Simulation summary

- 4H-silicon carbide [P6<sub>3</sub>mc, no. 186], V<sub>C</sub>–P<sub>Si</sub> pair, 4H polytype, charge 0, spin 1/2, on the quasi-cubic site of C and the quasi-cubic site of Si, about Cs symmetry, nucleus: Si with 3 C at 1.89 to 1.98 Å, 3.01 Å from the atom with the most spin, mean of 2 alike: DD-PBE0 on HSE06 geometries (remark: the isotropic part lacks core polarization) ²⁹Si isotropic hf coupling (A<sub>xx</sub> + A<sub>yy</sub> + A<sub>zz</sub>)/3 -46.0 MHz, silicon-29 dipolar hyperfine coupling constant (A∥ − A<sub>iso</sub>)/2 -7.71 MHz